Simulation summary

formula & method & remark & energy barrier measured from the isolated adsorbed reactants [eV] \\
\hline
the reaction Al(CH3)* + H* → Al* + CH4* on Ru(10-11) & r2SCAN+rVV10//rev-vdW-DF2 & the same calculation in rev-vdW-DF2 missed its lab check; a lower path, on which other bonds change too, may exist & 1.82 \\